{"compound": "hydroxylated α-cristobalite SiO2(101) with 4.9 single silanols per nm²", "system": "etch step (*NH)3SiF + H(g) → (*NH)2SiHF + *NH• (H• breaking the Si-N back bond, from the Si side; NH in place of three of the site's O neighbours), 1.63 nm² slab cell", "method": "r2SCAN+rVV10", "remark": "not checked against measurements", "adsorption energy E_ads prior to reaction, with negative values for exothermic adsorption [eV]": -0.10, "reaction energy ΔE = E(product) − E(separated reactants), most favorable site found [eV]": 1.05}
{"compound": "the gas-phase oxidative addition Pt(CH3)2 + SiH2Cl2 → PtH(SiHCl2)(CH3)2", "method": "ωB97X-D3(BJ)", "remark": "a species has a lower, rearranged form; the bond is only partly broken in the product", "ΔSr(T = 298 K, P = 1 bar) [J/(mol K)]": -165.9, "zero-point energy difference (products minus reactants) [kJ/mol]": 6.2}
{"compound": "wurtzite AlN with substitutional Be on 6.25% of cations, charge-compensated by N vacancies on 2.08% of the N sublattice", "system": "fully relaxed, single Al45Be3N47 SQS, single domain", "method": "DFT-r2SCAN", "remark": "the same calculation in r2SCAN+rVV10 missed its lab check", "piezoelectric strain coefficient d33 [pm/V]": 5.3, "piezoelectric strain coefficient d31 [pm/V]": -2.1, "piezoelectric strain coefficient d15 [pm/V]": -2.2, "d33,f with in-plane substrate clamping, along c [pm/V]": 4.14}
{"compound": "wurtzite-structure GaN with 4.17% of its cation sites occupied by B", "system": "(0001) film, +2% biaxial strain, one Ga46B2N48 SQS, single-domain", "method": "DFT (LDA)", "remark": "not checked against measurements", "elastic modulus C11 [GPa]": 338, "elastic modulus C12 [GPa]": 108, "elastic modulus C13 [GPa]": 93, "elastic modulus C33 [GPa]": 379, "elastic modulus C44 [GPa]": 102}
{"compound": "gas-phase ligand exchange between HfI4 and Si2H6 to form HfHI3 and SiH3SiH2I", "method": "PBE0-D3(BJ)//ωB97X-D3(BJ)", "remark": "not checked against measurements; the saddle lies below the separated products", "activation enthalpy at 298 K relative to the separated reactants on the singlet surface [kJ/mol]": 78.3}
{"compound": "the aqueous equilibrium [Si(C4H5O6)(OH)3] ⇌ [Si(C4H4O6)(OH)3]⁻ + H⁺", "system": "ligand, in any protonation state: L-tartrate", "method": "PBE0-D3(BJ)/SMD//B3LYP-D4 with no outer waters and a literature proton hydration energy", "remark": "the same calculation in ωB97M-V/SMD missed its lab check; the method's mean absolute error on like measurements is 4.1 log units", "pKa value at 25 °C": 1.8}
{"compound": "diamond cubic Si", "space_group": "Fd-3m", "system": "nearest-neighbor Au_Si–F_i pair, charge +1, spin 1/2, about Cs symmetry, nucleus: Si with 3 Si at 2.34 Å and 1 Au at 2.46 Å, with the most spin", "method": "PBEsol on HSE06 geometries", "atomic spin population (Voronoi partitioning) [electrons]": 0.203}
{"compound": "amorphous HfO2 surface bearing 6.7 OH groups per nm²", "system": "reaction O-H* + Ru(EtCp)2 → O-Ru(EtCp)* + EtCpH (Ru(EtCp)2 = bis(ethylcyclopentadienyl)ruthenium) at a full inhibitor layer of trimethoxy(propyl)silane (bound by Si(nPr)(OMe)3 + H* → SiC5H13O2* + CH4O; 2.5 per nm²), less one molecule per cell,, in-plane cell area 1.19 nm²", "method": "r2SCAN+rVV10", "remark": "not checked against measurements; a surface atom is drawn up, over an unknown barrier; an unconfirmed saddle; one patch of a glass that a learned potential made", "apparent activation energy relative to the separated reactants [eV]": 2.27, "Ea from the adsorbed state [eV]": 3.29, "inhibitor-induced shift in transition-state energy (inhibited minus uninhibited surface, each at its best site) [eV]": 1.60}
{"compound": "a-SiO2 between two W(110) contacts (1.8 extra O/nm²)", "system": "Si atom (bonded to 3 O at 1.61 to 1.69 Å and 1 Si at 2.39 Å; 2.6 Å into the amorphous SiO2 from the electrode's outer plane) in a stack", "method": "DFT-r2SCAN", "remark": "one small model of the interface; the stack has a lower, rebuilt form", "net atomic charge of Si from Bader analysis of the ground state [e]": 2.17, "change in the atom's electron count on creating its core hole, for bands within about 1 eV of the Fermi level": 0.07}
{"compound": "the gas-phase dissociation VO2(OH) → VO2 + OH", "method": "B2GP-PLYP-D3(BJ)//ωB97X-D3(BJ)", "remark": "not checked against measurements", "bond dissociation energy at 0 K [eV]": 5.04}
{"compound": "HfO2:In (Pca2₁, 6.25% cation-site substitution, 1.56% of O sites vacant for charge balance)", "system": "zero stress, single Hf30In2O63 SQS, homogeneous polarization switching via Pbcm, O ions crossing the cation planes", "method": "DFT (LDA)", "remark": "the same calculation in r2SCAN+rVV10 missed its lab check; real films switch at far lower fields", "forward intrinsic coercive field (maximum-slope estimate from the switching path) [MV/cm]": 21.1, "backward-switching intrinsic Ec, from the steepest gradient of the energy–polarization path [MV/cm]": 18.7}
{"compound": "the aqueous cleavage of the Si-O bond of Si(OH)2F-OSi(OH)3 (a cluster model of SiO2) by water (helped by H3PO4)", "system": "3 further explicit waters, etchant at 1 mol/L, associative path", "method": "r2SCAN-D4/SMD//B3LYP-D4", "remark": "this method missed its lab check; the change with temperature is unreliable", "log10(k_Eyring/s⁻¹) per bond at 80 °C with 1 mol/L etchant": 4.8, "log10(k_Eyring/s⁻¹) per bond at 160 °C with 1 mol/L etchant": 4.0}
{"compound": "near-interface Ga vacancy with added H in an amorphous Al2O3/amorphous InGaZnO4 stack", "system": "2.2 Å deep in a-InGaZnO4, measured from interface 1", "method": "DFT-HSE06", "remark": "one site in one model; the passivant doesn't stay bonded at the defect; includes a wider rearrangement of the stack; an unsure charge correction; its depth differs with its charge; this method missed its lab check", "trap energy ET − EV for the +4/+2 transition, with respect to the a-InGaZnO4 valence band [eV]": 1.09}
{"compound": "Al6Re", "space_group": "Cmcm", "system": "jump of one host Al atom into a neighboring Al vacancy, 2.66 Å jump with fractional vector 0.35, 0, 0, from the 8e Al site to an equivalent one", "method": "DFT-PBEsol", "remark": "not checked against measurements", "migration energy Em [eV]": 0.28}
{"compound": "bare C54-phase TiSi2(001)", "system": "bis(cyclopentadienyl)ruthenium adsorbed, in-plane cell area 1.57 nm²", "method": "r2SCAN+rVV10", "remark": "includes a rearrangement of the surface; the adsorbed molecule has a nearly broken bond; the slab has a lower form", "μ_cell(after adsorption) − μ_cell(before adsorption), positive for the positive end outward [e Å]": 0.24, "ΔWF upon adsorption [eV]": -0.30, "ΔZPE for adsorption [eV]": -0.05, "harmonic-limit adsorption entropy at 250 °C, 1 bar [J/(mol K)]": -169}
{"compound": "bare Cu(111)", "system": "one impact of a neutral 25 eV H atom, incident along the normal, aimed at a point 0.1 Å from the highest Cu atom, on a line that passes 0.10 Å from Cu at the top and 1.36 Å from Cu 2.1 Å below the top, slab at 0 K, depths below the host's highest atom, negative above it", "method": "r2SCAN molecular dynamics", "remark": "the pseudopotentials make the closest collision's repulsion too high; one trajectory, not a mean; leaves out the loss to the electrons, which may be larger", "E_kin,proj(t = 0.1 fs) [eV]": 25.05, "E_kin,proj(t = 1 fs) [eV]": 26.03, "E_kin,proj(t = 1.9 fs) [eV]": 27.04, "E_kin,proj(t = 2.8 fs) [eV]": 20.93, "E_kin,proj(t = 3.4 fs) [eV]": 0.63, "E_kin,proj(t = 4.4 fs) [eV]": 23.60}